First-principles data

Formula, Case, Method, Remark, Result
the gas-phase ligand exchange WH(O)2Cl + BH3 → WH2(O)2 + BH2Cl, -, collision-limit rate theory on PW6B95-D3(BJ)//ωB97X-D3(BJ), "not checked against measurements; no saddle was found, and the real rate may be far lower; the pair may be trapped as a complex", common logarithm of an upper bound on the second-order rate coefficient in cm³ molecule⁻¹ s⁻¹ at 100 °C in the infinite-pressure limit -16.5; common logarithm of an upper bound on the second-order rate coefficient in cm³ molecule⁻¹ s⁻¹ at 200 °C in the infinite-pressure limit -14.9; common logarithm of an upper bound on the second-order rate coefficient in cm³ molecule⁻¹ s⁻¹ at 300 °C in the infinite-pressure limit -13.9; common logarithm of an upper bound on the second-order rate coefficient in cm³ molecule⁻¹ s⁻¹ at 400 °C in the infinite-pressure limit -13.1
exchange reaction ScHCl₂(g) + SiH₄(g) → ScH₂Cl(g) + SiH₃Cl(g), -, collision-limit rate theory on CCSD(T)//ωB97X-D3(BJ), "not checked against measurements; no saddle was found, and the real rate may be far lower", common logarithm of an upper bound on the second-order rate coefficient in cm³ molecule⁻¹ s⁻¹ at 100 °C in the infinite-pressure limit -29.3; common logarithm of an upper bound on the second-order rate coefficient in cm³ molecule⁻¹ s⁻¹ at 200 °C in the infinite-pressure limit -24.9; common logarithm of an upper bound on the second-order rate coefficient in cm³ molecule⁻¹ s⁻¹ at 300 °C in the infinite-pressure limit -22.0; common logarithm of an upper bound on the second-order rate coefficient in cm³ molecule⁻¹ s⁻¹ at 400 °C in the infinite-pressure limit -20.0
gas-phase abstraction from SiH(CH₃)₃ by atomic bromine to form SiH(CH₂)(CH₃)₂ and HBr, -, collision-limit rate theory on PBE0-D3(BJ)//ωB97X-D3(BJ), "no saddle was found, and the real rate may be far lower; a second search found a slower path, over a saddle", common logarithm of an upper bound on the second-order rate coefficient in cm³ molecule⁻¹ s⁻¹ at 100 °C in the infinite-pressure limit -14.8; common logarithm of an upper bound on the second-order rate coefficient in cm³ molecule⁻¹ s⁻¹ at 200 °C in the infinite-pressure limit -13.1; common logarithm of an upper bound on the second-order rate coefficient in cm³ molecule⁻¹ s⁻¹ at 300 °C in the infinite-pressure limit -12.1; common logarithm of an upper bound on the second-order rate coefficient in cm³ molecule⁻¹ s⁻¹ at 400 °C in the infinite-pressure limit -11.3
gas-phase abstraction Rh(EtCp)(chd) + Br → Rh(cyclo[C(CH2CH2)CHCHCHCH])(chd) + HBr, "chd: 1,3-cyclohexadiene", collision-limit rate theory on r²SCAN-D4//ωB97X-D3(BJ), "not checked against measurements; no saddle was found, and the real rate may be far lower", common logarithm of an upper bound on the second-order rate coefficient in cm³ molecule⁻¹ s⁻¹ at 100 °C in the infinite-pressure limit -12.8; common logarithm of an upper bound on the second-order rate coefficient in cm³ molecule⁻¹ s⁻¹ at 200 °C in the infinite-pressure limit -11.6; common logarithm of an upper bound on the second-order rate coefficient in cm³ molecule⁻¹ s⁻¹ at 300 °C in the infinite-pressure limit -10.9; common logarithm of an upper bound on the second-order rate coefficient in cm³ molecule⁻¹ s⁻¹ at 400 °C in the infinite-pressure limit -10.4
"GaF₃ + CH₃CH(CH₃)OH → Ga(CH₃CH(CH₃)O)F₂ + HF (protonolysis, gas phase)", -, collision-limit rate theory on PW6B95-D3(BJ)//ωB97X-D3(BJ), "the same calculation in ωB97M-V missed its lab check on rates; no saddle was found, and the real rate may be far lower; the pair may be trapped as a complex", common logarithm of an upper bound on the second-order rate coefficient in cm³ molecule⁻¹ s⁻¹ at 100 °C in the infinite-pressure limit -12.2; common logarithm of an upper bound on the second-order rate coefficient in cm³ molecule⁻¹ s⁻¹ at 200 °C in the infinite-pressure limit -11.9; common logarithm of an upper bound on the second-order rate coefficient in cm³ molecule⁻¹ s⁻¹ at 300 °C in the infinite-pressure limit -11.7; common logarithm of an upper bound on the second-order rate coefficient in cm³ molecule⁻¹ s⁻¹ at 400 °C in the infinite-pressure limit -11.6
gas-phase ligand exchange MoOF4 + Al(N(CH3)2)3 → MoO(N(CH3)2)F3 + Al(N(CH3)2)2F, -, collision theory for hard spheres 5 Å across, "not checked against measurements; no saddle was found, and the real rate may be far lower; one step's saddle wasn't found in DFT", common logarithm of an upper bound on the second-order rate coefficient in cm³ molecule⁻¹ s⁻¹ at 100 °C in the infinite-pressure limit -9.6; common logarithm of an upper bound on the second-order rate coefficient in cm³ molecule⁻¹ s⁻¹ at 200 °C in the infinite-pressure limit -9.6; common logarithm of an upper bound on the second-order rate coefficient in cm³ molecule⁻¹ s⁻¹ at 300 °C in the infinite-pressure limit -9.5; common logarithm of an upper bound on the second-order rate coefficient in cm³ molecule⁻¹ s⁻¹ at 400 °C in the infinite-pressure limit -9.5
exchange reaction ZrH₂F₂(g) + AlH₃(g) → ZrH₃F(g) + AlH₂F(g), -, collision-limit rate theory on PW6B95-D3(BJ)//ωB97X-D3(BJ), "not checked against measurements; no saddle was found, and the real rate may be far lower; the pair may be trapped as a complex", common logarithm of an upper bound on the second-order rate coefficient in cm³ molecule⁻¹ s⁻¹ at 100 °C in the infinite-pressure limit -16.5; common logarithm of an upper bound on the second-order rate coefficient in cm³ molecule⁻¹ s⁻¹ at 200 °C in the infinite-pressure limit -14.9; common logarithm of an upper bound on the second-order rate coefficient in cm³ molecule⁻¹ s⁻¹ at 300 °C in the infinite-pressure limit -13.8; common logarithm of an upper bound on the second-order rate coefficient in cm³ molecule⁻¹ s⁻¹ at 400 °C in the infinite-pressure limit -13.1
exchange reaction NiCl₂(g) + Zn(C₂H₅)₂(g) → Ni(C₂H₅)Cl(g) + Zn(C₂H₅)Cl(g), -, collision-limit rate theory on r²SCAN-D4//ωB97X-D3(BJ), "not checked against measurements; no saddle was found, and the real rate may be far lower; one step's saddle wasn't found in DFT; needs a change of spin, so may be far slower; the pair may be trapped as a complex", decadic logarithm of an upper limit on the high-pressure rate constant k∞ (cm³ molecule⁻¹ s⁻¹) on the singlet potential energy surface at 100 °C -9.6; decadic logarithm of an upper limit on the high-pressure rate constant k∞ (cm³ molecule⁻¹ s⁻¹) on the singlet potential energy surface at 200 °C -9.5; decadic logarithm of an upper limit on the high-pressure rate constant k∞ (cm³ molecule⁻¹ s⁻¹) on the singlet potential energy surface at 300 °C -9.5; decadic logarithm of an upper limit on the high-pressure rate constant k∞ (cm³ molecule⁻¹ s⁻¹) on the singlet potential energy surface at 400 °C -9.4
exchange reaction TaH₃I₂(g) + AlH₃(g) → TaH₄I(g) + AlH₂I(g), -, collision-limit rate theory on PBE0-D3(BJ)//ωB97X-D3(BJ), "not checked against measurements; no saddle was found, and the real rate may be far lower; one step's saddle wasn't found in DFT; the pair may be trapped as a complex", common logarithm of an upper bound on the second-order rate coefficient in cm³ molecule⁻¹ s⁻¹ at 100 °C in the infinite-pressure limit -14.8; common logarithm of an upper bound on the second-order rate coefficient in cm³ molecule⁻¹ s⁻¹ at 200 °C in the infinite-pressure limit -13.4; common logarithm of an upper bound on the second-order rate coefficient in cm³ molecule⁻¹ s⁻¹ at 300 °C in the infinite-pressure limit -12.5; common logarithm of an upper bound on the second-order rate coefficient in cm³ molecule⁻¹ s⁻¹ at 400 °C in the infinite-pressure limit -11.9
exchange reaction AlH(C₂H₅)(CH₃)(g) + Zn(C₂H₅)₂(g) → AlH(C₂H₅)₂(g) + Zn(C₂H₅)(CH₃)(g), -, collision-limit rate theory on PW6B95-D3(BJ)//ωB97X-D3(BJ), "not checked against measurements; no saddle was found, and the real rate may be far lower", common logarithm of an upper bound on the second-order rate coefficient in cm³ molecule⁻¹ s⁻¹ at 100 °C in the infinite-pressure limit -9.8; common logarithm of an upper bound on the second-order rate coefficient in cm³ molecule⁻¹ s⁻¹ at 200 °C in the infinite-pressure limit -9.8; common logarithm of an upper bound on the second-order rate coefficient in cm³ molecule⁻¹ s⁻¹ at 300 °C in the infinite-pressure limit -9.8; common logarithm of an upper bound on the second-order rate coefficient in cm³ molecule⁻¹ s⁻¹ at 400 °C in the infinite-pressure limit -9.7
the gas-phase insertion ScCp2Cl + SiF2 → Sc(SiClF2)Cp2, -, collision-limit rate theory on PBE0-D3(BJ)//ωB97X-D3(BJ), "the same calculation in ωB97M-V missed its lab check on rates; no saddle was found, and the real rate may be far lower; may be far slower at low pressure; the bond is only partly broken in the product", common logarithm of an upper bound on the second-order rate coefficient in cm³ molecule⁻¹ s⁻¹ at 100 °C in the infinite-pressure limit -9.5; common logarithm of an upper bound on the second-order rate coefficient in cm³ molecule⁻¹ s⁻¹ at 200 °C in the infinite-pressure limit -9.5; common logarithm of an upper bound on the second-order rate coefficient in cm³ molecule⁻¹ s⁻¹ at 300 °C in the infinite-pressure limit -9.4; common logarithm of an upper bound on the second-order rate coefficient in cm³ molecule⁻¹ s⁻¹ at 400 °C in the infinite-pressure limit -9.4